Calculated properties

[PBE+D3(BJ)] W2SSe3 in P3m1, Nb substituting for W (next to 3 S and 3 Se), 1 in 8: substitution energy = -0.93 eV
[PET-OMat-S (machine-learned potential)] Si3C2Ge in P21, P substituting for C (site 1 of 2), 1 in 8: substitution energy = 0.88 eV
[SevenNet-l3i5 (machine-learned potential)] A15 V3Co, point defect Mn_{Co}, 1/8 substitution: substitution energy = -0.09 eV
[r²SCAN] Sc5InN6 in C2/m, S substituting for N (next to 1 In and 5 Sc), 1 in 12 (remark: doubtful: it includes the strain energy of another functional's geometry): substitution energy = 1.41 eV
[MACE-MPA-0 (machine-learned potential)] Hf2N2S in P63/mmc, Si substituting for N, 1 in 12: substitution energy = 6.95 eV
[r²SCAN] Hf3SSe4Te in P3m1, point defect Br_{Te}, 1/4 substitution (remark: doubtful: it includes the strain energy of another functional's geometry): substitution energy = -0.90 eV
[r²SCAN] ordered Ge0.125Si0.875 in Pm, point defect B_{Si} (site 1 of 7), 1/28 substitution: substitution energy = 0.79 eV
[GGA-PBEsol] InAl5N6 in Cm, Pb substituting for Al (site 4 of 5), 1 in 10 (remark: doubtful): substitution energy = 5.63 eV
[LAK] ordered In0.5Al0.5P0.5As0.5 in R3m, point defect Ge_{In}, 1/7 substitution (remark: doubtful: it includes the strain energy of another functional's geometry): substitution energy = 1.54 eV
[GGA-PBE] LiFe2ZnAs2 in P4mm, Cu substituting for Li, 1 in 4: substitution energy = 1.14 eV
[GGA-PBE] In6P5As in P1, S substituting for P (site 4 of 5), 1 in 10 (remark: doubtful): substitution energy = -0.07 eV
[MACE-MPA-0+D3(BJ) (machine-learned potential)] 1T-hafnium diselenide, point defect Cl_{Se}, 1/18 substitution: substitution energy = -0.99 eV
[GGA-PBEsol] CrFeB4 in P-6m2, Mn substituting for Fe, 1 in 4: substitution energy = -0.22 eV
[LDA] ordered PbSnS1.5Se0.5 in R3m, point defect P_{S} (next to 6 Sn), 1/12 substitution (remark: doubtful: it includes the strain energy of another functional's geometry): substitution energy = 1.10 eV
[PET-OMAD-S (machine-learned potential)] PbSnSeTe in R3m, In substituting for Sn, 1 in 7: substitution energy = 0.07 eV
[PET-OMat-S+D3(BJ) (machine-learned potential)] ZrSnS3Se in P3m1, point defect Bi_{Sn}, 1/4 substitution: substitution energy = 1.21 eV
[SevenNet-0 (machine-learned potential)] ordered Hf1.5Ti1.5N2O3 in Amm2, point defect P_{O} (next to 1 Hf and 2 Ti), 1/18 substitution: substitution energy = 6.25 eV
[LDA] ScInSi2O7 in C2, point defect Ga_{Si}, 1/6 substitution (remark: doubtful: it includes the strain energy of another functional's geometry): substitution energy = 5.82 eV
[PET-OMAD-S (machine-learned potential)] rhodium metal, point defect Pd_{Rh}, 1/27 substitution: substitution energy = 0.25 eV
[SevenNet-l3i5 (machine-learned potential)] MgZn5O6 in P3m1, F substituting for O (site 2 of 6), 1 in 18: substitution energy = -0.21 eV
[r²SCAN] Ti8C5 in R-3m, N substituting for C (site 2 of 3), 1 in 10: substitution energy = -2.08 eV
[optB86b-vdW] zirconium nickel tin in I-4m2, point defect Al_{Sn}, 1-in-8 doping, with -1% equibiaxial strain parallel to (001): substitution energy = 0.89 eV
[r²SCAN] Ga5AlAs6 in P3m1, point defect Hg_{Ga} (site 5 of 5), 1/15 substitution: substitution energy = 1.77 eV
[GGA-PBE] Ca2NCl in R-3m, Ge substituting for N, 1 in 7 (remark: doubtful: it includes the strain energy of another functional's geometry): substitution energy = 3.42 eV